First-principles data

1. CaAu2In2, slab model of the (100) surface, about 9 Å thick (on the ordered crystal's own axes), with Ge for the outermost In: r2SCAN (remark: doubtful) density of states within about 0.2 eV of the Fermi level 0.482 states/eV per atom